Simulation summary

post-reaction complex of the abstraction RuCl2(CO)3 + CH3 → RuCl(CO)3 + CH3Cl in the gas phase, doublet spin state | ωB97X-D3(BJ) | length of the Ru–Cl bond that is cleaved in the reaction: 2.66 angstrom | Mayer bond order of the Ru–Cl bond broken in the reaction: 0.35 | d(C–Cl) for the bond formed by the reaction: 1.78 angstrom | Mayer bond order of the C–Cl bond formed in the reaction: 0.91